Simulation summary

## *CF3CHO → *CF3CO + *H over Ir(100)
harmonic transition-state theory on r2SCAN+rVV10//rev-vdW-DF2 results
remark: the same calculation in rev-vdW-DF2 missed its lab check on barriers; no saddle was found on the path
base-10 logarithm of the per-site reverse rate constant in s⁻¹ at 300 °C and unit coverages: 4.2
log₁₀ of the surface reaction probability per collision from the gas phase at 300 °C: 0.0

## wurtzite AlN co-doped with Zn (16.7% of cation sites) and Ti (16.7% of cation sites), (0001) film at -2% biaxial strain, one quasi-random Al32Zn8Ti8N48 cell, uniform polarization reversal through the layered hexagonal structure
DFT-LDA results
remark: not checked against measurements
activation barrier for ferroelectric switching: 454.1 meV per formula unit
reaction energy of polarization switching, E_final − E_initial, without dopant rearrangement: -2.2 meV per formula unit
spontaneous polarization Ps (half the switched charge along c): 140.6 μC/cm²